| crystal | symmetry | case | method | remark | result |
|---|---|---|---|---|---|
| rutile TiO2 | - | (001) film at -1% biaxial strain, space group P42/mnm, the ideal rutile cell's axes a ≤ b | PBEsol on r²SCAN+rVV10 geometries | this method missed its lab check | high-frequency dielectric constant along a 7.51; ε∞ along b 7.51; high-frequency dielectric constant along c 8.78 |
| low-density amorphous InGaZnO4 (4.75 g/cm³) | - | O atom (bonded to 1 In and 2 Ga; 2.49 Å from the defect) at interstitial H (charge -1; as H on metal; nearest metals Zn at 1.6 Å, In at 2.1 Å, Zn at 2.1 Å, Ga at 3.0 Å and In at 3.2 Å) | r2SCAN meta-GGA | not checked against measurements; a learned potential made the glass; usually not the lowest form at this charge; without the cell's charged background, about 0.2 eV higher per unit of positive charge; with the core hole its sign may differ | ΔEB(O 1s, initial state) with respect to the pristine-film O average 0.38 eV; initial-state O 1s core-level binding energy shift relative to the same atom in the defect-free structure -0.12 eV |
| β-Ga2O3 | C2/m | C on O's site next to C on O's site, in its lowest form at each charge | HSE06 hybrid DFT | not checked against measurements | (+1/+2) thermodynamic transition level above the valence band edge 2.86 eV; pressure coefficient of ε(+2/+1) − EV -12 meV/GPa; linear pressure coefficient of E_CBM − ε(+2/+1) 58 meV/GPa |
| Ge1 Hf1 Rh1 | P-62m, hexagonal | r2SCAN structure | r²SCAN + Boltzmann transport with a constant relaxation time | this method missed its lab check on Hall coefficients for a constant mean free path | ordinary low-field Hall coefficient RH for B ∥ a at 295 K (negative for electrons) 1.78 ×10⁻¹⁰ m³/C; ordinary Hall coefficient R0 in the low-field limit (T = 295 K, H ∥ c, negative for electrons) 6.30 ×10⁻¹⁰ m³/C; directional mean of the ordinary Hall coefficient for ωcτ ≪ 1 at 295 K (RH < 0 for electrons) 3.29 ×10⁻¹⁰ m³/C |